Relaxed structures from a DFT study of interstitial C near the interface of nitrided SiO2 on the polar faces of 4H-SiC

They can include metastable forms and reference structures, such as a clean host or a free molecule. Learned potentials proposed many of the starting structures, and made any amorphous part.

A periodic cell (C84H3N13O62Si122, charge -2), relaxed in r2SCAN:
284
Lattice="11.0972 0 0 -0.4268 11.089 0 -0.4669 -0.38 26.8402" pbc="T T T"
C 7.995 0.714 0.526
C 2.036 2.074 0.695
C 6.351 6.534 0.743
C 3.299 7.304 0.682
C 0.221 7.963 0.674
C 10.139 2.953 0.78
C 1.227 5.074 0.843
N 5.422 9.573 0.833
N 5.018 1.394 0.89
N 7.106 3.625 0.948
N 4.207 4.31 0.937
N 8.387 8.798 0.865
N 2.462 10.264 0.914
N 10.554 10.984 0.874
N 9.262 5.839 0.985
Si 7.115 10.015 1.244
Si 9.739 1.146 1.296
Si 6.691 1.918 1.338
Si 3.774 2.612 1.335
Si 5.04 7.868 1.278
Si 2.007 8.567 1.323
Si 10.057 9.302 1.286
Si 4.157 10.769 1.337
Si 1.588 0.336 1.35
Si 0.775 3.349 1.412
Si 8.787 4.151 1.422
Si 5.854 4.795 1.422
Si 2.956 5.532 1.415
Si 8.06 7.091 1.396
Si -0.146 6.265 1.457
C 1.596 0.395 3.227
C 9.69 1.144 3.187
C 6.723 1.87 3.218
C 3.733 2.621 3.212
C 5.004 7.789 3.186
C 2.005 8.512 3.212
C 10.135 9.251 3.189
C 7.141 10.039 3.165
C 4.167 10.742 3.207
C 0.757 3.351 3.268
C 8.843 4.102 3.28
C 5.869 4.849 3.28
C 2.895 5.58 3.276
C -0.108 6.301 3.298
C 7.99 7.071 3.263
Si 3.331 0.896 3.839
Si 8.847 10.498 3.836
Si 6.293 0.153 3.868
Si 0.304 1.622 3.864
Si 8.419 2.366 3.88
Si 5.445 3.109 3.88
Si 2.467 3.843 3.899
Si 10.558 4.576 3.915
Si 7.569 5.342 3.914
Si 4.594 6.078 3.901
Si 1.601 6.801 3.902
Si 9.701 7.55 3.898
Si 6.71 8.31 3.858
Si 3.722 9.026 3.858
Si 0.729 9.751 3.865
C 3.372 0.915 5.683
C 0.297 1.619 5.737
C 8.838 10.486 5.732
C 6.298 0.148 5.762
C 8.425 2.36 5.764
C 5.463 3.12 5.755
C 2.46 3.847 5.775
C 10.558 4.583 5.784
C 7.572 5.334 5.787
C 4.589 6.078 5.783
C 1.594 6.806 5.781
C 9.694 7.543 5.773
C 6.702 8.291 5.762
C 3.72 9.025 5.758
C 0.726 9.755 5.753
Si 1.664 0.419 6.28
Si 9.695 1.107 6.388
Si 6.718 1.873 6.408
Si 3.765 2.626 6.386
Si 0.742 3.338 6.393
Si 8.847 4.089 6.405
Si 5.868 4.841 6.417
Si 2.88 5.577 6.413
Si -0.12 6.318 6.411
Si 7.985 7.055 6.417
Si 4.996 7.801 6.422
Si 2.012 8.537 6.415
Si 10.109 9.268 6.407
Si 7.137 10.007 6.412
Si 4.161 10.752 6.416
C 2.052 0.571 7.994
C 9.606 1.103 8.254
C 6.691 1.882 8.294
C 3.836 2.706 8.252
C 0.734 3.346 8.26
C 8.841 4.081 8.275
C 5.872 4.849 8.302
C 2.88 5.579 8.289
C -0.133 6.329 8.286
C 7.956 7.013 8.305
C 4.992 7.785 8.311
C 2.001 8.522 8.287
C 10.003 9.176 8.271
C 7.132 9.983 8.307
C 4.218 10.72 8.304
Si 2.148 2.184 8.791
Si 7.931 0.642 8.937
Si 4.994 1.378 8.934
Si 10.104 2.805 8.871
Si 7.136 3.6 8.933
Si 4.182 4.37 8.946
Si 1.157 5.104 8.886
Si 9.27 5.801 8.93
Si 6.265 6.548 8.947
Si 8.361 8.715 8.945
Si 2.447 10.249 8.918
Si 3.274 7.302 8.95
Si 0.279 8.076 8.952
Si 5.436 9.502 8.958
C 1.194 0.057 9.062
Si 10.196 10.846 9.064
C 2.076 2.136 10.666
C 10.078 2.816 10.722
C 1.152 5.108 10.749
Si 1.495 0.347 10.838
C 7.937 0.643 10.843
C 4.975 1.375 10.844
C 7.131 3.6 10.832
C 9.263 5.799 10.835
C 6.258 6.54 10.845
C 4.146 4.334 10.859
C 3.263 7.276 10.863
C 0.265 8.044 10.871
C 8.379 8.744 10.852
C 5.412 9.487 10.866
C 2.5 10.206 10.868
C 10.33 10.927 10.964
Si 0.736 3.317 11.146
Si 8.863 4.057 11.438
Si 9.643 1.15 11.51
Si 6.669 1.878 11.456
Si 3.682 2.596 11.478
Si 5.852 4.821 11.482
Si 2.837 5.545 11.483
Si -0.125 6.289 11.482
Si 7.968 7.03 11.454
Si 4.969 7.758 11.496
Si 1.98 8.53 11.501
Si 7.107 9.996 11.472
Si 4.134 10.736 11.507
Si 10.066 9.244 11.562
C 0.733 3.297 12.874
C 6.67 1.889 13.335
C 7.984 7.045 13.327
C 9.699 1.186 13.393
C 3.668 2.603 13.4
C 8.891 4.051 13.363
C 5.889 4.828 13.4
C 2.814 5.505 13.424
C -0.14 6.248 13.441
C 4.955 7.725 13.424
C 1.95 8.493 13.402
C 7.106 10.011 13.369
C 4.126 10.72 13.408
C 10.095 9.283 13.463
C 1.554 0.417 13.784
Si 0.378 1.808 13.935
Si 2.197 3.734 13.895
Si -0.371 4.371 13.889
Si 7.646 5.319 13.935
Si 6.245 0.161 13.974
Si 8.395 2.368 13.959
Si 5.398 3.123 13.995
Si 4.537 5.966 14.049
Si 9.667 7.562 13.992
Si 6.685 8.262 13.982
Si 3.666 8.987 13.951
Si 8.806 10.554 13.979
Si 3.275 0.876 14.078
Si 1.553 6.727 14.078
Si 0.709 9.778 14.135
C 0.718 3.354 15.197
H 6.696 8.249 15.466
O 8.377 2.217 15.609
O 7.921 5.418 15.564
O 3.482 8.896 15.585
O 8.565 10.738 15.625
N 6.326 0.413 15.727
O 3.683 0.99 15.701
O 4.544 5.689 15.704
N 9.497 7.716 15.716
N 5.395 3.119 15.768
N 1.615 6.737 15.879
N 0.729 9.35 15.896
Si 7.942 0.764 16.212
Si 5.097 1.481 16.318
H 0.704 3.363 16.287
Si 2.127 8.377 16.311
Si 8.969 6.266 16.456
Si 4.994 4.498 16.727
Si -0.621 8.705 16.744
O 10.328 5.385 16.758
Si 0.599 6.195 17.186
O 7.95 0.871 17.8
O 3.887 3.928 17.825
O 6.082 5.163 17.753
O 8.212 6.726 17.786
O 0.016 7.609 17.783
O 2.614 8.319 17.843
O 4.971 1.548 17.948
O 9.737 9.615 17.876
Si 6.854 6.332 18.541
O 1.16 5.598 18.624
Si 3.998 2.591 18.742
O 5.95 7.671 18.707
O 0.27 0.616 18.825
O 2.531 1.944 18.945
Si 9.998 10.437 19.228
Si 7.627 0.38 19.286
O 6.03 10.337 19.339
O 2.056 10.372 19.335
Si 2.47 8.808 19.353
Si 1.726 0.7 19.535
Si 5.531 8.835 19.749
O 9.003 -0.248 19.822
O 7.407 5.805 19.966
Si 0.675 6.35 20.012
O 3.943 8.778 20.018
O 10.131 6.202 20.122
O 1.438 7.803 20.116
O 7.4 1.724 20.157
O 4.594 2.835 20.224
O -0.384 9.783 20.574
Si 8.792 5.519 20.754
O 8.914 3.89 20.877
O 1.438 0.835 21.144
O 6.227 8.444 21.152
Si 7.906 2.706 21.348
O 1.175 5.624 21.387
Si 5.111 2.621 21.731
Si 0.214 10.664 21.818
O 6.535 3.381 21.911
O 5.419 1.074 22.136
O 8.577 6.147 22.222
O 7.598 10.422 22.172
O 8.644 1.837 22.505
Si 6.602 9.205 22.508
O 3.973 3.122 22.749
O 10.533 0.06 22.759
O 1.263 9.902 22.795
Si 8.977 0.33 23.002
Si 1.283 5.784 22.984
O 5.303 9.815 23.244
O 2.333 6.932 23.422
Si 5.279 0.246 23.521
Si 7.731 6.611 23.494
O 7.327 8.163 23.463
O 1.828 4.385 23.558
O 6.403 5.698 23.654
O -0.107 6.136 23.719
O 3.72 0.234 23.865
Si 3.182 3.668 24.035
Si 2.037 10.364 24.15
O 8.636 0.013 24.569
O 4.587 7.319 24.634
O 6.154 0.878 24.749
O 4.205 4.683 24.767
Si 5.297 5.87 24.812
O 8.637 6.541 24.809
Si 2.993 7.527 24.766
O 2.582 9.064 24.913
O 1.501 0.138 25.107
O 2.65 2.533 25.054
Si 10.129 6.059 25.09
O -0.051 2.166 25.184
O 8.277 2.373 25.326
O 9.986 4.473 25.436
Si 7.609 0.872 25.507
Si 1.422 1.658 25.672
Si 9.739 2.917 25.809
O 2.549 6.708 26.099
O -0.276 7.157 26.098
O 6.129 5.898 26.185
H 0.808 4.703 26.593

A periodic cell (C84H3N13O62Si122, charge -1, net moment 1 μB), relaxed in r2SCAN:
284
Lattice="11.0972 0 0 -0.4268 11.089 0 -0.4669 -0.38 26.8402" pbc="T T T"
C 7.969 0.717 0.523
C 2.011 2.077 0.699
C 6.329 6.533 0.747
C 3.276 7.305 0.686
C 0.197 7.969 0.673
C 10.114 2.959 0.774
C 1.204 5.083 0.838
N 4.989 1.392 0.904
N 8.363 8.804 0.873
N 5.393 9.58 0.852
N 2.436 10.267 0.928
N 10.529 10.99 0.879
N 7.078 3.625 0.95
N 4.179 4.301 0.958
N 9.238 5.845 0.986
Si 7.09 10.023 1.244
Si 9.709 1.153 1.286
Si 6.664 1.919 1.334
Si 3.743 2.604 1.35
Si 5.016 7.869 1.276
Si 1.983 8.568 1.324
Si 10.034 9.308 1.285
Si 1.562 0.342 1.351
Si 0.749 3.359 1.399
Si 8.761 4.156 1.412
Si 5.828 4.793 1.425
Si 2.931 5.532 1.417
Si 8.038 7.095 1.396
Si 4.126 10.773 1.351
Si -0.17 6.272 1.451
C 1.559 0.401 3.236
C 9.655 1.155 3.178
C 6.69 1.872 3.221
C 3.697 2.606 3.241
C 4.984 7.787 3.188
C 1.984 8.513 3.217
C 10.116 9.26 3.196
C 7.117 10.045 3.171
C 4.131 10.745 3.234
C 0.728 3.367 3.256
C 8.813 4.11 3.275
C 5.842 4.844 3.287
C 2.87 5.579 3.28
C -0.132 6.312 3.297
C 7.969 7.076 3.266
Si 0.264 1.644 3.838
Si 8.826 10.509 3.831
Si 6.266 0.156 3.869
Si 3.278 0.882 3.878
Si 8.383 2.376 3.87
Si 5.41 3.105 3.886
Si 2.436 3.843 3.896
Si 10.527 4.59 3.901
Si 7.542 5.348 3.911
Si 4.571 6.076 3.899
Si 1.579 6.801 3.899
Si 9.679 7.56 3.896
Si 6.69 8.314 3.854
Si 3.703 9.018 3.857
Si 0.714 9.754 3.865
C 0.239 1.67 5.697
C 8.83 10.504 5.734
C 6.269 0.148 5.768
C 3.284 0.875 5.771
C 8.374 2.381 5.757
C 5.413 3.106 5.769
C 2.428 3.841 5.775
C 10.518 4.611 5.774
C 7.539 5.347 5.789
C 4.569 6.071 5.785
C 1.58 6.8 5.785
C 9.68 7.564 5.777
C 6.691 8.297 5.761
C 3.714 9.005 5.761
C 0.731 9.754 5.766
Si 1.523 0.442 6.296
Si 9.65 1.148 6.367
Si 6.68 1.873 6.412
Si 3.712 2.603 6.393
Si 0.697 3.38 6.376
Si 8.811 4.108 6.395
Si 5.839 4.831 6.416
Si 2.866 5.562 6.41
Si -0.139 6.336 6.408
Si 7.976 7.068 6.413
Si 4.997 7.786 6.42
Si 2.021 8.515 6.421
Si 10.118 9.284 6.401
Si 7.131 10.012 6.401
Si 4.14 10.721 6.411
C 1.255 0.711 8.07
C 9.569 1.165 8.237
C 0.669 3.467 8.246
C 6.65 1.867 8.303
C 3.712 2.579 8.261
C 8.8 4.117 8.267
C 5.841 4.815 8.303
C 2.887 5.512 8.287
C -0.14 6.368 8.284
C 7.991 7.058 8.305
C 5.02 7.755 8.314
C 2.075 8.386 8.304
C 10.145 9.295 8.284
C 7.172 9.991 8.294
C 4.247 10.669 8.297
Si 1.96 2.247 8.821
Si 10.845 -0.034 8.894
Si 7.934 0.649 8.934
Si 10.06 2.872 8.853
Si 7.115 3.589 8.934
Si 4.146 4.289 8.948
Si 1.142 5.152 8.889
Si 9.272 5.824 8.93
Si 6.292 6.532 8.948
Si 8.451 8.779 8.941
Si 4.96 1.33 8.953
Si 3.33 7.187 8.966
Si 0.329 8.065 8.963
Si 5.507 9.464 8.958
C 1.894 -0.038 9.08
Si 2.75 9.914 9.103
C 2.042 2.13 10.678
C 10.085 2.841 10.706
C -0.186 -0.089 10.801
C 7.982 0.633 10.834
C 7.142 3.582 10.829
C 1.168 5.11 10.753
C 9.286 5.801 10.832
C 6.3 6.523 10.842
C 8.451 8.767 10.838
Si 1.659 0.292 10.915
C 4.983 1.327 10.855
C 4.16 4.288 10.858
C 3.316 7.208 10.878
C 0.32 8.031 10.876
C 5.479 9.455 10.867
C 2.611 10.053 11
Si 0.727 3.333 11.162
Si 8.872 4.062 11.437
Si 8.011 7.041 11.444
Si 9.709 1.153 11.453
Si 6.696 1.858 11.454
Si 3.69 2.564 11.474
Si 5.873 4.802 11.48
Si 2.861 5.498 11.502
Si -0.105 6.282 11.496
Si 5.016 7.726 11.508
Si 10.15 9.293 11.489
Si 7.165 9.989 11.473
Si 2.034 8.421 11.577
Si 4.219 10.683 11.562
C 0.751 3.301 12.883
C 9.744 1.169 13.342
C 6.701 1.871 13.328
C 8.02 7.046 13.31
C 3.694 2.58 13.391
C 8.915 4.044 13.355
C 5.916 4.814 13.394
C 2.841 5.476 13.44
C -0.113 6.238 13.449
C 4.995 7.705 13.43
C 1.989 8.44 13.447
C 10.146 9.305 13.404
C 7.149 10.001 13.367
C 4.184 10.693 13.439
C 1.609 0.395 13.698
Si 0.411 1.789 13.911
Si 8.432 2.352 13.932
Si 2.223 3.711 13.905
Si -0.354 4.36 13.906
Si 7.674 5.317 13.925
Si 6.294 0.148 13.993
Si 5.43 3.109 13.993
Si 9.703 7.575 13.966
Si 6.726 8.253 13.984
Si 3.709 8.958 13.979
Si 8.848 10.551 13.959
Si 3.324 0.857 14.072
Si 4.568 5.947 14.056
Si 1.58 6.695 14.115
Si 0.751 9.759 14.122
C 0.739 3.312 15.202
O 7.947 5.435 15.548
H 6.737 8.242 15.466
O 8.431 2.205 15.579
O 3.521 8.877 15.607
O 8.616 10.745 15.603
N 6.372 0.411 15.736
O 3.714 0.972 15.694
O 4.575 5.679 15.704
N 9.524 7.745 15.687
N 5.42 3.107 15.762
N 1.64 6.727 15.9
N 0.76 9.359 15.879
Si 7.992 0.765 16.211
Si 5.127 1.47 16.323
H 0.727 3.305 16.292
Si 2.151 8.373 16.32
Si 8.99 6.294 16.438
Si 5.025 4.489 16.73
O 10.344 5.402 16.738
Si -0.6 8.726 16.732
Si 0.609 6.202 17.201
O 6.12 5.16 17.74
O 7.997 0.885 17.796
O 3.914 3.923 17.819
O 8.227 6.755 17.762
O 0.024 7.624 17.77
O 4.99 1.545 17.949
O 2.614 8.333 17.854
O 9.76 9.639 17.859
Si 6.875 6.345 18.526
O 1.159 5.606 18.637
Si 4.017 2.59 18.746
O 5.96 7.677 18.684
O 0.29 0.624 18.824
O 2.549 1.946 18.947
Si 10.016 10.446 19.225
Si 7.648 0.387 19.279
O 6.049 10.344 19.312
Si 2.484 8.817 19.368
O 2.075 10.381 19.355
Si 1.74 0.708 19.547
Si 5.55 8.842 19.73
O 9.019 -0.249 19.82
O 7.427 5.821 19.949
Si 0.683 6.358 20.031
O 3.964 8.782 20.012
O 10.139 6.219 20.133
O 1.451 7.808 20.124
O 7.414 1.729 20.151
O 4.608 2.846 20.224
O -0.369 9.786 20.568
Si 8.799 5.528 20.756
O 8.919 3.899 20.871
O 6.255 8.453 21.128
O 1.44 0.842 21.153
Si 7.915 2.712 21.346
O 1.182 5.626 21.398
Si 5.115 2.63 21.736
Si 0.216 10.666 21.819
O 6.543 3.383 21.913
O 5.41 1.079 22.132
O 8.566 6.145 22.224
O 7.589 10.439 22.171
O 8.655 1.846 22.504
Si 6.601 9.213 22.493
O 10.531 0.053 22.759
O 3.977 3.134 22.755
O 1.259 9.9 22.798
Si 8.977 0.336 23
Si 1.282 5.786 22.996
O 5.289 9.811 23.218
O 2.333 6.933 23.433
Si 5.268 0.241 23.508
Si 7.718 6.62 23.49
O 7.319 8.172 23.455
O 1.821 4.386 23.571
O 6.387 5.71 23.658
O -0.111 6.142 23.724
O 3.711 0.232 23.865
Si 3.179 3.671 24.041
Si 2.028 10.364 24.154
O 8.635 0.021 24.57
O 6.141 0.867 24.742
O 4.579 7.327 24.671
O 4.195 4.688 24.783
Si 5.288 5.873 24.821
O 8.622 6.55 24.808
Si 2.982 7.533 24.778
O 2.567 9.068 24.929
O 1.492 0.141 25.111
O 2.644 2.534 25.061
Si 10.114 6.066 25.086
O -0.065 2.172 25.187
O 8.255 2.379 25.324
O 9.967 4.481 25.437
Si 7.594 0.873 25.495
Si 1.41 1.662 25.669
Si 9.72 2.923 25.799
O 2.523 6.709 26.107
O -0.295 7.165 26.101
O 6.124 5.888 26.196
H 0.789 4.72 26.589

A periodic cell (C84H3N13O62Si122, charge +2), relaxed in HSE06:
284
Lattice="11.0972 0 0 -0.4268 11.089 0 -0.4669 -0.38 26.8402" pbc="T T T"
C 7.99 0.711 0.549
C 2.033 2.076 0.711
C 6.344 6.52 0.739
C 3.288 7.299 0.683
C 0.203 7.955 0.672
C 10.132 2.949 0.805
N 5.011 1.393 0.929
C 1.218 5.07 0.871
N 8.37 8.795 0.891
N 5.408 9.578 0.872
N 2.452 10.261 0.95
N 10.544 10.98 0.902
N 7.099 3.618 0.986
N 4.198 4.295 0.986
N 9.249 5.832 1.023
Si 7.105 10.02 1.247
Si 1.578 0.342 1.336
Si 9.729 1.145 1.303
Si 6.688 1.913 1.346
Si 5.035 7.859 1.254
Si 1.993 8.562 1.313
Si 10.04 9.298 1.274
Si 4.145 10.776 1.343
Si 3.761 2.601 1.355
Si 0.767 3.341 1.419
Si 8.779 4.143 1.431
Si 5.847 4.787 1.434
Si 2.95 5.525 1.417
Si 8.047 7.085 1.397
Si -0.161 6.258 1.456
C 1.579 0.402 3.233
C 9.684 1.141 3.216
C 6.714 1.868 3.244
C 5.006 7.773 3.177
C 1.995 8.512 3.234
C 10.114 9.245 3.192
C 7.13 10.036 3.187
C 4.151 10.755 3.234
C 3.716 2.602 3.261
C 0.748 3.347 3.294
C 8.834 4.096 3.305
C 5.859 4.836 3.307
C 2.887 5.571 3.294
C -0.121 6.297 3.317
C 7.98 7.065 3.281
Si 6.703 8.305 3.849
Si 3.748 9.023 3.791
Si 0.697 9.773 3.804
Si 8.836 10.496 3.835
Si 6.286 0.154 3.863
Si 3.289 0.882 3.87
Si 0.296 1.621 3.87
Si 8.41 2.361 3.883
Si 5.43 3.098 3.891
Si 2.455 3.836 3.904
Si 10.547 4.569 3.913
Si 7.559 5.335 3.916
Si 4.589 6.07 3.891
Si 1.589 6.779 3.872
Si 9.688 7.547 3.89
C 3.768 9.031 5.703
C 0.688 9.787 5.708
C 6.288 0.151 5.772
C 3.291 0.882 5.777
C 0.295 1.627 5.77
C 8.418 2.356 5.782
C 5.435 3.099 5.788
C 2.447 3.846 5.797
C 10.552 4.584 5.801
C 7.559 5.329 5.804
C 4.583 6.068 5.79
C 1.591 6.81 5.793
C 9.686 7.545 5.789
C 6.693 8.285 5.773
C 8.836 10.482 5.756
Si 2.025 8.584 6.056
Si 1.576 0.407 6.365
Si 9.689 1.113 6.387
Si 6.716 1.871 6.405
Si 3.732 2.61 6.398
Si 0.733 3.35 6.398
Si 8.834 4.087 6.396
Si 5.857 4.824 6.414
Si 2.888 5.568 6.401
Si -0.14 6.315 6.395
Si 7.976 7.051 6.41
Si 4.998 7.778 6.4
Si 10.108 9.257 6.395
Si 7.127 10.002 6.397
Si 4.162 10.758 6.377
C 2.127 8.982 7.905
C 1.557 0.416 8.262
C 9.69 1.091 8.272
C 6.721 1.867 8.3
C 3.736 2.587 8.284
C 0.723 3.345 8.287
C 8.818 4.069 8.274
C 5.848 4.817 8.312
C 2.88 5.502 8.294
C -0.172 6.261 8.285
C 7.979 7.042 8.312
C 4.974 7.771 8.316
C 10.125 9.248 8.312
C 7.117 9.991 8.299
C 4.187 10.758 8.293
C 1.877 8.033 8.692
Si 7.987 0.626 8.939
Si 5.033 1.394 8.943
Si 2.023 2.123 8.89
Si 10.085 2.826 8.87
Si 7.132 3.587 8.941
Si 1.15 5.074 8.91
Si 9.226 5.762 8.943
Si 8.386 8.774 8.948
Si -0.125 -0.105 8.955
Si 4.163 4.28 8.957
Si 6.286 6.534 8.953
Si 5.423 9.49 8.967
Si 2.498 10.514 8.996
Si 3.447 7.057 9.102
Si 0.034 7.9 9.097
C 2.043 2.062 10.748
C 10.081 2.828 10.717
C 7.984 0.627 10.832
C 4.992 1.358 10.832
C 7.134 3.59 10.832
C 1.163 5.106 10.767
C 9.264 5.787 10.841
C 6.274 6.537 10.846
C 8.406 8.775 10.838
C 2.42 10.224 10.846
C -0.113 -0.106 10.851
C 4.146 4.314 10.862
C 3.305 7.234 10.938
C 0.233 7.997 10.935
C 5.409 9.473 10.857
Si 0.723 3.325 11.161
Si 1.576 0.397 11.526
Si 9.701 1.14 11.451
Si 6.7 1.868 11.453
Si 3.703 2.588 11.479
Si 8.858 4.049 11.455
Si 5.866 4.81 11.497
Si 2.84 5.498 11.545
Si -0.139 6.236 11.547
Si 7.989 7.04 11.454
Si 5.014 7.745 11.547
Si 1.978 8.481 11.503
Si 10.087 9.292 11.526
Si 7.115 9.999 11.472
Si 4.15 10.722 11.481
C 0.73 3.321 12.882
C 9.721 1.164 13.341
C 6.678 1.879 13.313
C 7.997 7.054 13.309
C 7.103 10.005 13.349
C 3.684 2.604 13.375
C 8.9 4.04 13.364
C 5.904 4.825 13.4
C 4.974 7.716 13.444
C 1.963 8.479 13.369
C 10.1 9.313 13.41
C 4.131 10.705 13.354
C 1.589 0.408 13.491
C 2.821 5.484 13.456
C -0.135 6.235 13.471
Si 0.351 1.829 13.903
Si 8.399 2.35 13.938
Si 2.205 3.717 13.909
Si -0.38 4.364 13.927
Si 7.664 5.325 13.938
Si 3.68 8.978 13.944
Si 6.25 0.16 13.961
Si 3.332 0.883 14.016
Si 5.418 3.122 14.008
Si 9.67 7.577 13.983
Si 6.706 8.262 13.997
Si 8.791 10.555 13.969
Si 4.554 5.95 14.083
Si 1.563 6.723 14.109
Si 0.712 9.736 14.086
C 0.729 3.274 15.197
O 7.966 5.451 15.54
H 6.728 8.263 15.474
O 3.634 0.965 15.629
O 8.381 2.187 15.568
O 3.471 8.945 15.554
O 8.535 10.742 15.59
N 6.29 0.414 15.691
O 4.553 5.668 15.709
N 9.497 7.778 15.681
N 5.367 3.102 15.757
N 0.732 9.421 15.814
N 1.636 6.797 15.869
Si 7.908 0.758 16.212
Si 5.046 1.466 16.306
H 0.712 3.238 16.284
Si 2.125 8.439 16.311
Si 8.993 6.316 16.449
O 10.371 5.444 16.684
Si -0.624 8.777 16.712
Si 5.017 4.492 16.758
Si 0.614 6.254 17.191
O 6.134 5.174 17.715
O 0.033 7.682 17.718
O 7.895 0.876 17.781
O 3.923 3.927 17.845
O 8.227 6.764 17.761
O 2.586 8.435 17.827
O 9.782 9.703 17.83
O 4.893 1.516 17.913
Si 6.88 6.345 18.543
O 1.161 5.655 18.608
O 5.965 7.67 18.703
O 0.28 0.66 18.835
Si 3.992 2.586 18.77
O 2.511 1.988 18.967
Si 10.016 10.479 19.228
Si 7.615 0.376 19.287
O 6.024 10.334 19.318
Si 2.466 8.859 19.37
O 2.069 10.423 19.381
Si 1.72 0.743 19.58
Si 5.534 8.835 19.747
O 8.997 -0.26 19.776
O 7.448 5.802 19.941
Si 0.687 6.372 20.032
O 3.945 8.771 19.99
O 10.151 6.2 20.119
O 1.425 7.835 20.084
O 7.414 1.72 20.15
O 4.625 2.794 20.227
O -0.376 9.824 20.567
Si 8.816 5.505 20.756
O 8.932 3.879 20.859
O 1.419 0.872 21.177
O 6.218 8.46 21.152
Si 7.922 2.703 21.344
O 1.204 5.659 21.394
Si 5.134 2.614 21.746
Si 0.211 10.686 21.835
O 6.552 3.381 21.9
O 5.437 1.075 22.172
O 8.584 6.116 22.223
O 7.61 10.425 22.163
O 8.65 1.838 22.507
Si 6.617 9.21 22.506
O 10.531 0.057 22.782
O 3.997 3.128 22.755
O 1.262 9.921 22.805
Si 8.976 0.332 23.001
Si 1.307 5.781 22.994
O 5.335 9.815 23.272
O 2.362 6.915 23.449
O 7.356 8.161 23.44
Si 5.287 0.237 23.544
O 1.841 4.373 23.542
Si 7.739 6.609 23.483
O 6.4 5.718 23.67
O -0.078 6.127 23.744
O 3.731 0.212 23.892
Si 3.196 3.67 24.03
Si 2.036 10.36 24.161
O 8.626 0.023 24.572
O 4.589 7.323 24.731
O 6.14 0.873 24.792
O 4.201 4.69 24.783
Si 5.3 5.867 24.827
O 8.643 6.535 24.804
Si 2.992 7.527 24.79
O 2.551 9.054 24.939
O 1.517 0.142 25.138
O 2.658 2.549 25.071
Si 10.131 6.056 25.086
O -0.047 2.175 25.218
O 8.274 2.377 25.365
Si 7.605 0.876 25.501
O 9.989 4.483 25.488
Si 1.433 1.668 25.665
Si 9.739 2.922 25.818
O 2.522 6.716 26.131
O -0.295 7.146 26.13
O 6.129 5.853 26.213
H 0.789 4.694 26.621
